Within r2SCAN, L12 Fe3Pt is found to have a lowest zone-center optical phonon frequency (negative if imaginary) of 117.2 1/cm. Within PBEsol, PoO2 (polonium dioxide) (space group Fm-3m, #225) (+1% (001) biaxial strain) is found to have a lowest zone-center optical phonon frequency (negative if imaginary) of 110.2 1/cm. BaCaSiS4 (space group P21/m, #11) was studied in r2SCAN, where its directional harmonic mean hole mass ⟨1/mh*⟩⁻¹ equals 0.994 m0 and its maximum zone-centre phonon frequency ω_max of the modelled cell equals 562.8 1/cm. Within PBEsol, L10 NiFe (space group P4/mmm) (-3% uniaxial strain along [100]) is found to have a lowest zone-center optical phonon frequency (negative if imaginary) of 211.4 1/cm. Within PBEsol, Ba2SnO4 (space group Fddd) is found to have a calculated minimum direct band gap of 2.611 eV. Within EAM (force field), Ti2WCu (space group P4/mmm, #123) (remark: doubtful: it relaxed to a cell whose proportions differ from the given one's by over 8%) is found to have a C44 of 93.42 GPa, a νH of 0.319, a polycrystalline longitudinal elastic wave velocity vl of 5.238 km/s, a transverse elastic wave velocity in the polycrystal of 2.703 km/s and a Debye characteristic temperature from elastic data of 358.7 K. Within PBEsol+D3, rock-salt MgSe (space group Fm-3m) (+2.4% uniaxial strain along [001], other dimensions held) is found to have a strain energy of 4.730 meV atom⁻¹ and a stress along the uniaxial loading direction (positive for tension) of 3.020 GPa. Within r2SCAN, HfSiO4 (hafnium silicate) (space group P-421m, #113) is found to have a lowest zone-center optical phonon frequency (negative if imaginary) of 88.16 1/cm. LiTaN2 (space group I-42d, #122) was studied in r2SCAN, where its directional harmonic mean hole mass ⟨1/mh*⟩⁻¹ equals 1.599 m0. Within PET-OMat-S (machine-learned potential), Sc3Pd2Ga (space group P4/mmm) is found to have a lowest zone-center optical phonon frequency (negative if imaginary) of 72.09 1/cm. Within PBEsol, TiHfCAs (space group P63mc, #186) is found to have an atomic volume of 14 Å³ per atom. Within r2SCAN, YScSeS (space group Cm) is found to have a ρ of 4.850 g cm⁻³, an avg. NN distance rNN of 2.663 angstrom, a cell parameter a of 6.593 angstrom, a b lattice parameter of 11.43 angstrom, a unit-cell parameter c of 7.029 angstrom and an angle between the a and c axes of the conventional cell of 108.3 degrees. Within PBEsol, GeSi7 (space group Pmm2, #25) (+1% uniaxial strain parallel to [001]) is found to have an atomic volume of 20 Å³ per atom. Within PBEsol, Y2AlN3 (space group Immm, #71) (+1.6% (010) biaxial strain) (remark: doubtful) is found to have a mean electronic dielectric constant ε∞ of 9.215 and an orientationally averaged refractive index in the long-wavelength limit of 3.036. Ni5Al (space group Cmmm, #65) (-1.5% uniaxial strain parallel to [001]) was studied in MS-B86bl, where its net magnetization equals 0.3 μ_B/atom. Within PET-OMat-S (machine-learned potential), NbZn2Ga (space group P4/mmm) is found to have a C44 of 79.34 GPa, a νH of 0.246, a polycrystalline longitudinal elastic wave velocity vl of 5.278 km/s, a transverse elastic wave velocity in the polycrystal of 3.064 km/s and a Debye characteristic temperature from elastic data of 406.4 K. Within MACE-MPA-0 (machine-learned potential), KRb3Cl4F4 (space group Amm2) (+5.4% shear strain between [001] and [100]) (remark: without LO-TO splitting) is found to have a highest-frequency Γ mode without LO–TO splitting of 387 1/cm. Within PET-MAD-S 1.6 (machine-learned potential), Ba3PtO4 (space group I4/mmm, #139) is found to have a Hill shear modulus of 29.37 GPa, a polycrystalline Young's modulus (Hill) of 79.59 GPa, a C11 of 209.1 GPa, a C12 of 121.5 GPa, a C13 of 28.41 GPa and a C33 of 120.7 GPa. Within PET-OMAD-S (machine-learned potential), Be2PN3 (space group Cmc21, #36) is found to have a Debye characteristic temperature from elastic data of 1218 K. MgS (magnesium sulfide) (space group P63mc, #186) (P63mc symmetry prior to optimization) was studied in r2SCAN, where its ρ equals 2.072 g cm⁻³, its avg. NN distance rNN equals 2.447 angstrom, its cell parameter a equals 4.004 angstrom, its unit-cell parameter c equals 19.52 angstrom and its minimum distance from Mg to any other atom equals 2.444 angstrom. In experiments on MgS (cubic, Fm-3m), the density is 2.68 g/cm³ (298 K). Sr3Ca3Pt3Ag2Au (space group C2, #5) was studied in PBEsol, where its atomic volume equals 25 Å³ per atom. Within SevenNet-0 (machine-learned potential), ScTi2RuN (space group I4/mcm, #140) (remark: without LO-TO splitting) is found to have a highest-frequency Γ mode without LO–TO splitting of 495 1/cm. Within LDA, BaSn2S3 (space group I4/mmm, #139) (remark: without LO-TO splitting) is found to have a highest-frequency Γ mode without LO–TO splitting of 232 1/cm. Ti2CuGe (space group P4/mmm) was studied in LDA, where its formation energy per atom equals -0.4 eV/atom.